| formula | space group | method | energy of mixing ΔE_mix (reference states: KZn₂BO₃Br₂ and KMg₂BO₃Br₂, both in space group R32) [meV per atom] |
|---|---|---|---|
| ZnMgKBO₃Br₂ | R3 | MS1 | -2.741 |